Calculated properties

We ran HSE on tetragonal Cu2Be3S4 (P-4m2) and found that its calculated smallest direct gap is 3.07 eV.

When orthorhombic W2SeS2Cl (Pmm2) is calculated with r2SCAN+rVV10, the cell volume per atom is 18 Å³/atom.

We ran HSE on β-Ag3VO4 and found that its calculated bandgap energy is 2.0 eV.

When tetragonal RaIn2Te4 (I422) is calculated with r2SCAN+rVV10, the calculated bandgap energy is 1.2 eV.

When tetragonal RbSrBrCl2 (P4/mbm) is calculated with r2SCAN+rVV10, the net magnetic moment μ is 0.0 Bohr magnetons per atom.

When SrCaReC2 (Pnma) is calculated with r²SCAN, the ρ is 5.66 g/cm^3, the energy of cohesion is 5.42 eV per atom and the DOS(E_F) is 0.21 per eV per atom.

When cubic Sc3Tl (Pm-3m) is calculated with r²SCAN, the ρ is 6.10 g/cm^3, the formation energy ΔE_cp relative to the most competing phases is 8 meV/atom, the energy of cohesion is 3.82 eV per atom and the DOS(E_F) is 0.62 per eV per atom.

When tetragonal Bi2CoFeO6 (P4mm) is calculated with GGA-PBEsol, the cell volume per atom is 13 Å³/atom.